Computed values

amorphous gallium zinc oxide with an atomic Ga:Zn ratio of 1:1, O atom (bonded to 2 Ga and 1 Zn; 3.04 Å from the defect) at an O vacancy holding one H (charge -1; as H on metal; the missing O was bonded to 2 Ga and 1 Zn; nearest metals Ga at 1.4 Å, Ga at 2.0 Å, Zn at 2.0 Å, Ga at 3.3 Å and Ga at 3.5 Å) by r²SCAN (remark: such values missed their lab check; a learned potential made the glass; metals trap two of the electrons; includes a lasting rearrangement of the glass) => electric quadrupole coupling constant C_Q of the O-17 nucleus 5.42 MHz, quadrupole asymmetry parameter η 0.47
amorphous indium gallium oxide with an atomic In:Ga ratio of 3:1, O atom (bonded to 2 In and 1 Ga; 3.27 Å from the defect) at an O vacancy (charge +2; the missing O was bonded to 3 In and 1 Ga; nearest metals In at 2.1 Å, Ga at 2.4 Å, In at 2.5 Å, In at 2.7 Å and Ga at 3.3 Å) by LAK on r²SCAN geometries (remark: such values missed their lab check; a learned potential made the glass) => electric quadrupole coupling constant C_Q of the O-17 nucleus 3.37 MHz
amorphous indium gallium oxide with an atomic In:Ga ratio of 2:1, O atom (neighbours Ga at 1.92 Å (which has 3 O), In at 2.19 Å (6 O), In at 2.21 Å (5 O), In at 2.42 Å (6 O); 2.7 Å from the defect) at an O vacancy (charge 0; the missing O was bonded to 2 In and 2 Ga; nearest metals Ga at 1.6 Å, Ga at 1.7 Å, In at 2.6 Å, In at 2.8 Å and Ga at 3.4 Å) by LAK on r²SCAN geometries (remark: such values missed their lab check; a learned potential made the glass; includes a lasting rearrangement of the glass) => electric quadrupole coupling constant C_Q of the O-17 nucleus -3.09 MHz, quadrupole asymmetry parameter η 0.57
amorphous indium gallium oxide with an atomic In:Ga ratio of 1:5, O atom (bonded to 3 Ga at 1.86 to 1.89 Å), non-defective cell, melt-quench realization 5 by r²SCAN with semicore states (remark: such values missed their lab check; a learned potential made the glass) => electric quadrupole coupling constant C_Q of the O-17 nucleus 5.48 MHz
amorphous gallium zinc oxide with an atomic Ga:Zn ratio of 1:2, O atom (bonded to 2 Ga and 2 Zn; 3.69 Å from the defect) at interstitial H (charge +1; as a hydroxyl; nearest metals Zn at 2.3 Å, Zn at 2.5 Å, Ga at 2.6 Å, Zn at 2.8 Å and Zn at 2.9 Å) by HSE06 on r²SCAN geometries (remark: such values missed their lab check; a learned potential made the glass) => electric quadrupole coupling constant C_Q of the O-17 nucleus 1.45 MHz
amorphous 1:1:4 indium-gallium-zinc oxide, O atom (bonded to 2 In, 1 Ga and 1 Zn; 3.68 Å from the defect) at interstitial H (charge -1; as a hydroxyl; nearest metals Ga at 2.4 Å, Ga at 2.6 Å, Ga at 2.6 Å, Zn at 2.7 Å and Zn at 2.8 Å) by HSE06 on r²SCAN geometries (remark: such values missed their lab check; a learned potential made the glass; it may ionize in a larger cell; metals trap two of the electrons, and in HSE06 such forms are almost never as stable as charge +1; includes a lasting rearrangement of the glass) => electric quadrupole coupling constant C_Q of the O-17 nucleus -1.90 MHz
amorphous indium gallium oxide with an atomic In:Ga ratio of 1:1, O atom (bonded to 1 In and 2 Ga at 1.85 to 2.16 Å), non-defective cell, melt-quench realization 8 by r²SCAN with semicore states (remark: such values missed their lab check; a learned potential made the glass; the sign means little, as η is near 1) => electric quadrupole coupling constant C_Q of the O-17 nucleus -4.61 MHz
amorphous gallium zinc oxide with an atomic Ga:Zn ratio of 2:1, O atom (bonded to 2 Ga and 1 Zn; 3.86 Å from the defect) at interstitial H (charge -1; as a hydroxyl; nearest metals Ga at 2.3 Å, Zn at 2.4 Å, Ga at 2.5 Å, Ga at 2.5 Å and Zn at 2.7 Å) by LAK on r²SCAN geometries (remark: such values missed their lab check; a learned potential made the glass; metals trap two of the electrons; includes a lasting rearrangement of the glass) => electric quadrupole coupling constant C_Q of the O-17 nucleus 5.12 MHz
amorphous In-Ga-Zn oxide (In:Ga:Zn = 1:3:2), O atom (bonded to 3 Ga and 1 Zn; to 2 Ga and 1 Zn without the defect; 3.31 Å from the defect) at an O vacancy (charge 0; the missing O was bonded to 1 In and 2 Ga; nearest metals Ga at 1.8 Å, In at 1.8 Å, Ga at 2.8 Å, Ga at 3.3 Å and Zn at 3.3 Å) by LAK on r²SCAN geometries (remark: such values missed their lab check; a learned potential made the glass) => electric quadrupole coupling constant C_Q of the O-17 nucleus -3.38 MHz
amorphous gallium zinc oxide with an atomic Ga:Zn ratio of 1:5, O atom (bonded to 1 Ga and 3 Zn; 3.15 Å from the defect) at an O vacancy holding one H (charge +1; as H on metal; the missing O was bonded to 4 Zn; nearest metals Zn at 1.9 Å, Zn at 2.0 Å, Zn at 2.0 Å, Zn at 2.4 Å and Zn at 3.1 Å) by r²SCAN (remark: such values missed their lab check; a learned potential made the glass) => electric quadrupole coupling constant C_Q of the O-17 nucleus -2.27 MHz, quadrupole asymmetry parameter η 0.70
amorphous 4:1:1 indium-gallium-zinc oxide, O atom (bonded to 3 In and 1 Ga; 2.65 Å from the defect) at an O vacancy with one H 2.6 Å away (charge -1; as H on metal; the missing O was bonded to 3 In and 1 Zn; the metals nearest to the vacant site are Ga at 1.7 Å, In at 1.7 Å, In at 2.5 Å, In at 2.9 Å and Zn at 3.2 Å) by HSE06 on r²SCAN geometries (remark: such values missed their lab check; a learned potential made the glass; metals trap two of the electrons, and in HSE06 such forms are almost never as stable as charge +1) => electric quadrupole coupling constant C_Q of the O-17 nucleus 2.55 MHz
amorphous 2:3:1 indium-gallium-zinc oxide, O atom (bonded to 1 In and 2 Ga at 1.85 to 2.11 Å), non-defective cell, melt-quench realization 5 by r²SCAN with semicore states (remark: such values missed their lab check; a learned potential made the glass) => electric quadrupole coupling constant C_Q of the O-17 nucleus -2.81 MHz
amorphous indium zinc oxide with an atomic In:Zn ratio of 2:1, O atom (bonded to 2 In and 1 Zn; 3.37 Å from the defect) at an O vacancy with one H 3.7 Å away (charge -1; as H on metal; the missing O was bonded to 1 In and 2 Zn; the metals nearest to the vacant site are Zn at 1.7 Å, In at 1.8 Å, Zn at 1.8 Å, Zn at 3.0 Å and In at 3.4 Å) by HSE06 on r²SCAN geometries (remark: such values missed their lab check; a learned potential made the glass; it may ionize in a larger cell; metals trap two of the electrons, and in HSE06 such forms are almost never as stable as charge +1) => electric quadrupole coupling constant C_Q of the O-17 nucleus 2.46 MHz
amorphous 3:1:1 indium-gallium-zinc oxide, O atom (bonded to 4 In; 3.71 Å from the defect) at an O vacancy (charge +2; the missing O was bonded to 2 In and 1 Ga; nearest metals Ga at 2.1 Å, In at 2.2 Å, In at 2.3 Å, In at 3.2 Å and Zn at 3.3 Å) by HSE06 on r²SCAN geometries (remark: such values missed their lab check; a learned potential made the glass; includes a lasting rearrangement of the glass) => electric quadrupole coupling constant C_Q of the O-17 nucleus 3.20 MHz
amorphous indium zinc oxide with an atomic In:Zn ratio of 1:2, O atom (bonded to 2 In and 2 Zn at 1.92 to 2.40 Å), non-defective cell, melt-quench realization 4 by r²SCAN with semicore states (remark: such values missed their lab check; a learned potential made the glass) => electric quadrupole coupling constant C_Q of the O-17 nucleus -2.20 MHz
amorphous 1:1:2 indium-gallium-zinc oxide, O atom (bonded to 2 In and 2 Zn at 1.97 to 2.16 Å), non-defective cell, melt-quench realization 7 by LAK on r²SCAN geometries (remark: such values missed their lab check; a learned potential made the glass; the sign means little, as η is near 1) => electric quadrupole coupling constant C_Q of the O-17 nucleus -2.74 MHz
amorphous 1:2:1 indium-gallium-zinc oxide, O atom (bonded to 3 Ga; 3.48 Å from the defect) at an O vacancy (charge +2; the missing O was bonded to 1 In, 1 Ga and 1 Zn; nearest metals Ga at 1.9 Å, Zn at 2.1 Å, In at 3.0 Å, In at 3.1 Å and In at 3.4 Å) by LAK on r²SCAN geometries (remark: such values missed their lab check; a learned potential made the glass; the structure isn't a minimum in HSE06; includes a lasting rearrangement of the glass) => electric quadrupole coupling constant C_Q of the O-17 nucleus 4.33 MHz
amorphous indium zinc oxide with an atomic In:Zn ratio of 5:1, O atom (bonded to 2 In and 1 Zn at 1.90 to 2.22 Å), non-defective cell, melt-quench realization 6 by LAK on r²SCAN geometries (remark: such values missed their lab check; a learned potential made the glass) => electric quadrupole coupling constant C_Q of the O-17 nucleus 4.24 MHz
amorphous In-Ga-Zn oxide (In:Ga:Zn = 3:2:1), O atom (bonded to 2 In and 1 Ga; 2.96 Å from the defect) at interstitial H (charge -1; as H on metal; nearest metals In at 1.9 Å, In at 2.2 Å, In at 2.7 Å, In at 2.8 Å and Ga at 2.9 Å) by r²SCAN (remark: such values missed their lab check; a learned potential made the glass; usually not the lowest form at this charge) => electric quadrupole coupling constant C_Q of the O-17 nucleus 4.90 MHz, quadrupole asymmetry parameter η 0.62
amorphous indium zinc oxide with an atomic In:Zn ratio of 1:5, O atom (bonded to 4 Zn at 1.92 to 1.98 Å), non-defective cell, melt-quench realization 3 by r²SCAN with semicore states (remark: such values missed their lab check; a learned potential made the glass; the sign means little, as η is near 1) => electric quadrupole coupling constant C_Q of the O-17 nucleus -2.25 MHz
amorphous 2:1:2 indium-gallium-zinc oxide, O atom (bonded to 1 In, 2 Ga and 1 Zn; 3.52 Å from the defect) at interstitial H (charge +1; as a hydroxyl; nearest metals Ga at 2.4 Å, Zn at 2.4 Å, Ga at 2.9 Å, Zn at 3.0 Å and In at 3.3 Å) by HSE06 on r²SCAN geometries (remark: such values missed their lab check; a learned potential made the glass; the sign means little, as η is near 1) => electric quadrupole coupling constant C_Q of the O-17 nucleus -1.99 MHz
amorphous indium zinc oxide with an atomic In:Zn ratio of 1:1, O atom (bonded to 4 In; 2.61 Å from the defect) at interstitial H (charge +1; as a hydroxyl; nearest metals Zn at 2.5 Å, Zn at 2.6 Å, Zn at 2.6 Å, In at 2.6 Å and In at 2.8 Å) by HSE06 on r²SCAN geometries (remark: such values missed their lab check; a learned potential made the glass) => electric quadrupole coupling constant C_Q of the O-17 nucleus 2.60 MHz
amorphous 1:3:6 indium-gallium-zinc oxide, O atom (bonded to 2 Ga and 2 Zn; 3.34 Å from the defect) at an O vacancy with one H 2.9 Å away (charge -1; as H on metal; the missing O was bonded to 1 Ga and 2 Zn; the metals nearest to the vacant site are Ga at 1.5 Å, Zn at 1.7 Å, Zn at 1.8 Å, Zn at 2.7 Å and Ga at 3.3 Å) by HSE06 on r²SCAN geometries (remark: such values missed their lab check; a learned potential made the glass; metals trap two of the electrons, and in HSE06 such forms are almost never as stable as charge +1) => electric quadrupole coupling constant C_Q of the O-17 nucleus -3.26 MHz
amorphous In-Ga oxide (In:Ga = 1:2), O atom (bonded to 3 Ga; 2.51 Å from the defect) at an O vacancy with one H 3.6 Å away (charge -1; as H on metal; the missing O was bonded to 1 In and 2 Ga; the metals nearest to the vacant site are In at 1.5 Å, Ga at 1.7 Å, In at 2.5 Å, Ga at 3.0 Å and Ga at 3.3 Å) by HSE06 on r²SCAN geometries (remark: such values missed their lab check; a learned potential made the glass; metals trap two of the electrons, and in HSE06 such forms are almost never as stable as charge +1) => electric quadrupole coupling constant C_Q of the O-17 nucleus 4.98 MHz
amorphous 2:1:3 indium-gallium-zinc oxide, O atom (bonded to 1 In, 1 Ga and 2 Zn; 2.73 Å from the defect) at an O vacancy (charge 0; the missing O was bonded to 2 In and 1 Zn; nearest metals In at 2.0 Å, Zn at 2.3 Å, In at 2.6 Å, Zn at 2.6 Å and In at 3.0 Å) by HSE06 on r²SCAN geometries (remark: such values missed their lab check; a learned potential made the glass; it may ionize in a larger cell) => electric quadrupole coupling constant C_Q of the O-17 nucleus -2.25 MHz
amorphous gallium zinc oxide with an atomic Ga:Zn ratio of 5:1, O atom (bonded to 2 Ga and 1 Zn; 3.01 Å from the defect) at an O vacancy holding one H (charge -1; as H on metal; the missing O was bonded to 3 Ga; nearest metals Ga at 1.5 Å, Ga at 1.5 Å, Ga at 1.8 Å, Ga at 3.3 Å and Ga at 3.5 Å) by HSE06 on r²SCAN geometries (remark: such values missed their lab check; a learned potential made the glass; metals trap two of the electrons) => electric quadrupole coupling constant C_Q of the O-17 nucleus 5.66 MHz
InGaZnO₄ with an amorphous structure, O atom (bonded to 3 In; to 3 In and 1 Zn without the defect; 2.94 Å from the defect) at an O vacancy with one H 2.7 Å away (charge -1; as H on metal; the missing O was bonded to 1 In and 2 Zn; the metals nearest to the vacant site are Zn at 1.2 Å, Zn at 1.8 Å, In at 2.3 Å, Ga at 2.9 Å and Ga at 2.9 Å) by LAK on r²SCAN geometries (remark: such values missed their lab check; a learned potential made the glass; metals trap two of the electrons, and in HSE06 such forms are almost never as stable as charge +1) => electric quadrupole coupling constant C_Q of the O-17 nucleus 4.67 MHz
amorphous 2:1:1 indium-gallium-zinc oxide, O atom (bonded to 3 In and 1 Zn; 3.66 Å from the defect) at an O vacancy with one H 2.1 Å away (charge -1; as H on metal; the missing O was bonded to 2 In and 1 Ga; the metals nearest to the vacant site are Ga at 1.5 Å, In at 1.7 Å, In at 2.3 Å, Ga at 3.8 Å and In at 3.9 Å) by r²SCAN (remark: such values missed their lab check; a learned potential made the glass; metals trap two of the electrons, and in HSE06 such forms are almost never as stable as charge +1; the sign means little, as η is near 1) => electric quadrupole coupling constant C_Q of the O-17 nucleus -2.97 MHz, quadrupole asymmetry parameter η 0.97
amorphous 1:4:1 indium-gallium-zinc oxide, O atom (bonded to 1 In, 1 Ga and 1 Zn at 1.84 to 2.07 Å), non-defective cell, melt-quench realization 6 by r²SCAN with semicore states (remark: such values missed their lab check; a learned potential made the glass; the sign means little, as η is near 1) => electric quadrupole coupling constant C_Q of the O-17 nucleus 5.66 MHz
amorphous In-Zn oxide (In:Zn = 1:3), O atom (bonded to 1 In and 3 Zn; 3.48 Å from the defect) at an O vacancy holding one H (charge +1; as H on metal; the missing O was bonded to 1 In and 3 Zn; nearest metals In at 1.8 Å, Zn at 2.1 Å, Zn at 2.2 Å, Zn at 2.2 Å and In at 3.3 Å) by LAK on r²SCAN geometries (remark: such values missed their lab check; a learned potential made the glass) => electric quadrupole coupling constant C_Q of the O-17 nucleus -2.24 MHz
amorphous In-Ga-Zn oxide (In:Ga:Zn = 5:1:6), O atom (bonded to 2 Ga and 1 Zn; 2.73 Å from the defect) at interstitial H (charge -1; as a hydroxyl; nearest metals Ga at 2.4 Å, In at 2.5 Å, Ga at 2.5 Å, Zn at 2.6 Å and Zn at 2.6 Å) by r²SCAN (remark: such values missed their lab check; a learned potential made the glass; it may ionize in a larger cell; metals trap two of the electrons, and in HSE06 such forms are almost never as stable as charge +1; includes a lasting rearrangement of the glass) => electric quadrupole coupling constant C_Q of the O-17 nucleus 5.17 MHz, quadrupole asymmetry parameter η 0.84